* S vacancy near the a-Al2O3/monolayer-MoS2 interface, 1.5 Å into the monolayer MoS2 from interface 1, total charge 0, reaction: the S vacancy + H2 → 2 H on its cations: HSE06+D3(BJ) (remark: one path at one site in one model; not checked against measurements) formation energy of the initial state from the neutral site and gas-phase H2 -0.03 eV, ΔEFS vs. neutral site + H2(g) -0.54 eV
* Si0.5Ge0.5(100)-(2×1), with one H on each dimer atom, F atom (in C2H2F3O2; bonded to C; one of 3 alike) of reacted CF3COOH (turned into C2H2F3O2 (with H from the slab, on Si)), coverage 0.82 per nm²: r2SCAN on r2SCAN+rVV10 geometries (remark: one random arrangement of the alloy; other products may be lower) ground-state Bader charge of F -0.66 e, Q_Bader of F (final state, incl. core-hole charge) 0.08 e, ΔN_Bader of the adsorbate (core-hole state minus ground state, overestimates charge transfer) 0.10, range of initial-state F 1s core-level shifts among like atoms (max − min) 0.06 eV
* polar orthorhombic Hf0.5Zr0.5O2 (space group Pca2_1) with 12.5% of the cations replaced by Al and 6.25% of the anions replaced by F, zero pressure, single Hf14Zr14Al4O60F4 SQS realization, uniform (no nucleation or domain walls) switching through the tetragonal phase: HSE06 on r2SCAN+rVV10 geometries (remark: not checked against measurements; a more distorted form of the stress-free polar phase is lower; the tetragonal structure is distorted) switching barrier Eb 46.6 meV per formula unit
* gas-phase ion-pair formation e⁻ + GaMe(OAc) → Ga(OAc)⁺ + CH3⁻ + e⁻: CCSD(T)//ωB97X-D3(BJ) (remark: not checked against measurements) thermochemical threshold at 0 K 9.98 eV